Simulation summary

At the GGA-PBEsol level, ordered Si$_{2.5}$Ge$_{0.5}$C (I$\bar{4}$2m) (remark: doubtful) shows a mixing enthalpy with respect to P$\bar{4}$m2 Ge$_3$C and P$\bar{4}$m2 Si$_3$C of -20.55 meV per atom.
According to GGA-PBEsol, CGeSi$_2$ (P$\bar{4}$m2) (remark: doubtful) has a mixing enthalpy with respect to P$\bar{4}$m2 Ge$_3$C and P$\bar{4}$m2 Si$_3$C of -39.81 meV per atom.